Simulation summary

crystal  case  theory  remark  result
near-interface Si dangling-bond defect backed by one N and two C at nitrided SiO2 on 4H-SiC(11-20)  0.6 Å into the 4H-SiC from interface 1, total charge 0, reaction: Si• + H2 → Si-H + H  HISS + transition-state theory with a kT/h prefactor  one path at one site in one model; the same calculation in HSE06 missed its lab check  log10 of the ZPE-corrected forward rate constant in s⁻¹ at 125 °C 7.3; log10 of the ZPE-corrected forward rate constant in s⁻¹ at 400 °C 9.9
regular Si-Si bond site in the near-interface region of Si(001) with a nitrided SiO2 dielectric  1.2 Å into the Si from interface 1, total charge 0, reaction: Si-Si + HF → Si-F + H-Si  HISS + transition-state theory with a kT/h prefactor  one path at one site in one model; not checked against measurements  log10 of the ZPE-corrected forward rate constant in s⁻¹ at 125 °C -7.8; log10 of the ZPE-corrected forward rate constant in s⁻¹ at 400 °C 0.9; log10 of the ZPE-corrected reverse rate constant in s⁻¹ at 125 °C -11.3; log10 of the ZPE-corrected reverse rate constant in s⁻¹ at 400 °C -1.2